Computed values

[GGA-PBEsol] NiPdP [P-62m] (remark: doubtful: it relaxed to a cell whose proportions differ from the given one's by over 8%): volume = 13 Å³ per atom
[r²SCAN] tetragonal AsCa2Rb2Sb [P4mm, no. 99]: volume = 38 Å³ per atom
[PET-OMat-S (machine-learned potential)] monoclinic Al6As4GaN3 [C2/m, no. 12]: volume = 16 Å³ per atom
[MACE-MPA-0 (machine-learned potential)] cubic NiRuZnZr [F-43m, no. 216]: volume = 15 Å³ per atom